RhCo<sub>2</sub>Al<sub>3</sub> (space group P4/mmm, #123), (110) facet, film thickness 4.1 Å | HSEsol (remark: doubtful: it includes the strain energy of another functional's geometry) | surface energy 2.14 J/m2
NbPdGa (space group I4mm, #107), (110) facet, film thickness 6.1 Å | PET-MAD-S 1.6 (machine-learned potential) | surface energy 1.91 J/m2
AgNO<sub>3</sub> (space group P2<sub>1</sub>2<sub>1</sub>2, #18), (001) facet, film thickness 15.3 Å | DFT (LDA) (remark: doubtful: it includes the strain energy of another functional's geometry) | surface energy 0.35 J/m2
NiAl<sub>5</sub> (space group P4/mmm, #123), (110) facet, film thickness 9.9 Å | DFT (LDA) (remark: doubtful: it includes the strain energy of another functional's geometry) | surface energy 1.30 J/m2
MoSiC2 (space group R3m), (11-20) surface, 9.3 Å film | DFT-r2SCAN | surface energy 1.95 J/m2
K<sub>3</sub>F<sub>2</sub>Br (space group Immm, #71), (100) facet, film thickness 12.8 Å | r2SCAN+SOC (remark: doubtful: it includes the strain energy of another functional's geometry) | surface energy 0.32 J/m2
EuZnSbF (space group P4/nmm, #129), (100) facet, film thickness 8.5 Å | DFT-PBEsol | surface energy 0.63 J/m2
V5Ni (space group Cmmm), (010) surface, 18.1 Å film | DFT-r2SCAN | surface energy 3.13 J/m2
PdAl4Si (space group I41/amd), (110) surface, 4.2 Å film | r2SCAN+SOC (remark: doubtful: it includes the strain energy of another functional's geometry) | surface energy 1.19 J/m2
V<sub>5</sub>Al<sub>4</sub> (space group I4/mmm, #139), (110) facet, film thickness 18.4 Å | DFT-HSE06 (remark: doubtful: it includes the strain energy of another functional's geometry) | surface energy 1.94 J/m2
CaRh<sub>2</sub>Al<sub>2</sub> (space group P4/nmm, #129), (100) facet, film thickness 4.3 Å | DFT (LDA) (remark: doubtful: it includes the strain energy of another functional's geometry) | surface energy 1.56 J/m2
Mo<sub>2</sub>Ru<sub>3</sub>Ni (space group P-6m2, #187), (11-20) facet, film thickness 6.8 Å | DFT-r2SCAN (remark: doubtful) | surface energy 2.65 J/m2
PtPd<sub>5</sub> (space group C2/m, #12), (100) facet, film thickness 4.5 Å | DFT-PBEsol | surface energy 1.72 J/m2
La<sub>2</sub>FeAlO<sub>6</sub> (space group I4/m, #87), (100) facet, film thickness 10.8 Å | HISS (remark: not the ground state; doubtful: it includes the strain energy of another functional's geometry) | surface energy 1.23 J/m2
AuAl (space group Pnma, #62), (100) facet, film thickness 15.5 Å | r2SCAN+SOC | surface energy 1.21 J/m2
BaAu<sub>2</sub>Sn<sub>2</sub> (space group P4/nmm, #129), (100) facet, film thickness 7.1 Å | DFT-PBEsol | surface energy 0.77 J/m2
AuAg<sub>4</sub>In (space group C2/m, #12), (100) facet, film thickness 8.7 Å | DFT-r2SCAN | surface energy 0.93 J/m2
CsVSSe<sub>2</sub> (space group P-1, #2), (010) facet, film thickness 19.7 Å | DFT-HSE06 (remark: doubtful: the reference from which the result counts may be unsound) | surface energy 0.06 J/m2
Nb<sub>5</sub>VW<sub>4</sub> (space group P4/mmm, #123), (101) facet, film thickness 12.5 Å | HISS (remark: doubtful: it includes the strain energy of another functional's geometry) | surface energy 3.41 J/m2
Rh<sub>3</sub>In<sub>4</sub> (space group R-3m, #166), (0001) facet, film thickness 14.5 Å | DFT-PBEsol | surface energy 1.10 J/m2
RbMgSb (space group P4/nmm, #129), (100) facet, film thickness 7.3 Å | TM (remark: doubtful: it includes the strain energy of another functional's geometry) | surface energy 0.51 J/m2
SrNi<sub>2</sub>Si<sub>2</sub> (space group I4/mmm, #139), (101) facet, film thickness 7.5 Å | HISS (remark: doubtful: it includes the strain energy of another functional's geometry) | surface energy 0.99 J/m2
SrAu<sub>6</sub>Ge (space group R-3m, #166), (10-10) facet, film thickness 9.9 Å | WC (remark: doubtful: it includes the strain energy of another functional's geometry) | surface energy 0.66 J/m2
CoNi<sub>3</sub> (space group Imm2, #44), (100) facet, film thickness 6.1 Å | PET-OMat-S (machine-learned potential) | surface energy 2.45 J/m2
UPS (space group P4/nmm, #129), (100) facet, film thickness 9.3 Å | PET-OMat-S (machine-learned potential) | surface energy 1.19 J/m2
Li<sub>2</sub>TiO<sub>3</sub> (space group C2/c, #15), (010) facet, film thickness 12.8 Å | WC (remark: doubtful: it includes the strain energy of another functional's geometry) | surface energy 2.24 J/m2
HfZrTi<sub>2</sub>As<sub>2</sub> (space group I4mm, #107), (100) facet, film thickness 7.5 Å | r2SCAN+SOC (remark: doubtful: it includes the strain energy of another functional's geometry) | surface energy 1.99 J/m2
Ti<sub>2</sub>Si (space group I4/mcm, #140), (100) facet, film thickness 9.1 Å | HSE12s (remark: doubtful: it includes the strain energy of another functional's geometry) | surface energy 3.01 J/m2
MgHg<sub>4</sub>STe<sub>4</sub> (space group I-4m2, #119), (100) facet, film thickness 4.5 Å | DFT-PBEsol | surface energy 0.17 J/m2
ZrBi (space group P213), (001) surface, 5.8 Å film | DFT-HSE06 (remark: doubtful: it includes the strain energy of another functional's geometry) | surface energy 0.47 J/m2
(11-20)-oriented Na2ThF6 surface (space group P-31m, trigonal), 5.6 Å thick | HSE12+SOC (remark: doubtful: it includes the strain energy of another functional's geometry) | surface energy 0.32 J/m2
Ta<sub>2</sub>WC<sub>3</sub> (space group I4/mmm, #139), (001) facet, film thickness 13.2 Å | MACE-MPA-0 (machine-learned potential) | surface energy 1.86 J/m2